At the r²SCAN+rVV10 level, the reaction O-InCl2* + H2O → O-InCl(OH)* + HCl (co-reactant's ligand exchange; following O-H* + InCl3 → O-InCl2* + HCl; the grafted In is bonded to one O and one OH of the surface) on rutile SnO2(110), hydroxylated with 4.7 terminal OH/nm² and 4.7 bridging OH/nm² (lateral cell area of 1.29 nm²) (remark: sensitive to the slab's thickness) shows a Bader atomic charge Q(In) of the reacting atom in the transition-state structure of 1.87 e, a Bader atomic charge Q(Cl) of the reacting atom in the transition-state structure of -0.57 e, a Bader atomic charge Q(O) of the reacting atom in the transition-state structure of -1.26 e and a Bader atomic charge Q(H) of the reacting atom in the transition-state structure of 0.50 e.